DFT results

YRh2Zn3 [P6/mmm] by PET-OMAD-S (machine-learned potential) → E_f -0.57 eV/atom